r2SCAN+rVV10 gives ZnO (wurtzite), Y content 4.17% of cation sites, compensating cation vacancies 2.08% of cation sites (stress-free, one quasi-random Zn45Y2O48 cell, single domain) a clamped-ion piezoelectric constant e33 of -0.64 C m⁻², an internal-strain contribution to the piezoelectric constant e33 of 2.05 C m⁻² and a clamped-ion C33 of 307 GPa.